Calculated properties

the GaAlAs<sub>2</sub> (100) surface in Pmn2<sub>1</sub> (8.1-Å-thick slab) was studied in PBE, where its surface energy equals 0.63 J/m2.

The (11-20) surface of CuGaSTe in R3m (4.0 Å film) was studied in PET-OMAD-S+D3(BJ) (machine-learned potential), where its surface energy equals 0.53 J/m2.

the rutile germania (100) surface in P4<sub>2</sub>/mnm (11.2-Å-thick slab) was studied in RPBE (remark: doubtful: it includes the strain energy of another functional's geometry), where its surface energy equals 0.52 J/m2.

Within PBEsol, the Al<sub>2</sub>PAs (11-20) surface in R3m (7.9-Å-thick slab) is found to have a surface energy of 0.87 J/m2.

the TiTa<sub>2</sub>N<sub>3</sub> (001) surface in I4/mmm (13.0-Å-thick slab) was studied in PET-OMAD-S (machine-learned potential), where its surface energy equals 0.95 J/m2.

the In<sub>3</sub>Al<sub>2</sub>As<sub>2</sub>Sb<sub>3</sub> (11-20) surface in R3m (6.7-Å-thick slab) was studied in revPBE+D3(BJ) (remark: doubtful: it includes the strain energy of another functional's geometry), where its surface energy equals 0.72 J/m2.

Within WC, the Al<sub>6</sub>As<sub>5</sub>P (10-10) surface in P31m (6.0-Å-thick slab) (remark: doubtful: it includes the strain energy of another functional's geometry) is found to have a surface energy of 0.83 J/m2.

the wurtzite indium phosphide (10-10) surface (7.2-Å-thick slab) was studied in PET-OMAD-S (machine-learned potential), where its surface energy equals 0.60 J/m2. When InP (F-43m) is measured, the surface energy is 0.86 J/m² (single crystal, (110) face, indentation bend fracture).

The (11-20) surface of zinc sulphide (ZnS) in R3m (5.8-Å-thick slab) was studied in PET-MAD-S 1.6 (machine-learned potential), where its surface energy equals 0.56 J/m2.

Within PET-OMAD-S (machine-learned potential), the (110) surface of periclase (magnesium oxide) (6.0-Å-thick slab) is found to have a surface energy of 2.29 J/m2. When MgO (Fm-3m) is measured, the mean surface energy is 1.04 J/m² (total surface energy, extrapolated to 0 K, heat of solution).

Within PBE, the Al<sub>4</sub>GeO<sub>8</sub> (001) surface in C2/m (15.2-Å-thick slab) is found to have a surface energy of 1.41 J/m2.

the YIrCoSi<sub>2</sub> (100) surface in I-4m2 (4.0-Å-thick slab) was studied in PBE, where its surface energy equals 2.00 J/m2.

the anatase-type zirconium dioxide (001) surface (16.2-Å-thick slab) was studied in PW91 (remark: doubtful: it includes the strain energy of another functional's geometry), where its surface energy equals 1.09 J/m2. Measurements on ZrO2 (monoclinic, P21/c) find a mean surface energy of 1.9 J/m² (surface enthalpy, derived from experimental data).

The (110) surface of Ba2ZnMoO6 in Fm-3m (11.6 Å film) was studied in r2SCAN (remark: doubtful: it includes the strain energy of another functional's geometry), where its surface energy equals 0.89 J/m2.

Within PBEsol, the (101) surface of diiron boride (Fe<sub>2</sub>B) in I4/mcm (4.8-Å-thick slab) is found to have a surface energy of 3.15 J/m2.

the rock-salt tantalum carbide (110) surface (14.3-Å-thick slab) was studied in LDA (remark: doubtful: it includes the strain energy of another functional's geometry), where its surface energy equals 3.77 J/m2. In experiments on TaC (phase not stated), the mean surface energy is 1.29 J/m² (1373 K).